Calculated properties

At the r²SCAN+rVV10 level, C₆H₂₄F₂N₁₂O₁₀P₂ [P1] shows an electron effective mass for density of states calculations of 10 m_e, an effective density of states in the conduction band at 300 K of 8.1e+20 cm⁻³, an energy separation to the next conduction band of 0.17 eV, a hole mass of 14 m_e, a hole DOS mass m_dh of 13 m_e and an effective density of states in the valence band at 300 K of 1.1e+21 cm⁻³.
According to r²SCAN+U, Sr2CoCmO6 [P-1] has a theoretical density of 7.10 g/cm³, a net magnetic moment of 0.00 μB per formula unit and a formation enthalpy with spin-orbit coupling of -2.548 eV/atom.
According to r²SCAN+rVV10 shifted to the HSE06 gap, α-tin selenide has a refractive index n_a at 589 nm of 5.20, an index of refraction along b at a wavelength of 589 nm of 5.38 and a refractive index n_c at 589 nm of 4.69. When it is measured, the refractive index is 3.595 (long-wavelength limit, n infinity) and the refractive index is 3.9 (orthorhombic distorted rock salt, 300 K).
At the r²SCAN+U level, Mg2MnO3 [Immm] shows a formation energy per atom of -2.67 eV/atom.
According to r²SCAN+rVV10, Rb2NpI5Cl [I4mm] has an ab-plane effective electron mass of 4.0 m_e.
According to r²SCAN+rVV10, SrNa₆Br₈ [Fm3̄m] has a formation energy per atom of -1.90 eV/atom.
According to r2SCAN, Pt₇ScSr₂P₃ [I4̄m2] has a formation energy per atom of -1.11 eV/atom.
At the r²SCAN+rVV10 level, NH4Mg(HSO4)(SO4)·2H2O [P-1] shows an abs(C_Q) for Mg of 1.78 MHz and a max. NQR freq. (Mg) of 0.518 MHz.
At the r2SCAN level, InZnSc [Imm2] shows a formation energy per atom of -0.44 eV/atom.
At the r2SCAN level, AlMn₈Ta₃ [P3m1] shows a largest local spin moment inside an integration sphere of 2.63 μ_B.
At the r2SCAN level, NiCoZr₄P₂ [Pm] shows a C44 of 108 GPa, a C55 of 86.9 GPa, a C66 of 102 GPa, a C15 of -2.2 GPa, a C25 of 6.0 GPa and a C35 of -12.0 GPa.
According to r2SCAN, AuNiLaCa [Amm2] has a Ca 3d projected DOS at the Fermi level (states/eV per Ca atom) of 0.45, a La 5d projected DOS at the Fermi level (states/eV per La atom) of 1.13, a La 4f projected DOS at the Fermi level (states/eV per La atom) of 0.11, a Ni 3d projected DOS at the Fermi level (states/eV per Ni atom) of 0.35 and an Au 5d projected DOS at the Fermi level (states/eV per Au atom) of 0.054.